First-principles data

At the PBE level, double perovskite Ba2LuNbO6 shows a calculated minimum direct band gap of 2.981 eV.
At the HSE06@PBE level, A-type La2O3 shows a calculated minimum direct band gap of 5.895 eV. In the lab, La2O3 (C-form, Ia-3) shows an optical gap of 5.6 eV (film, onset of strong absorption, UV absorption edge).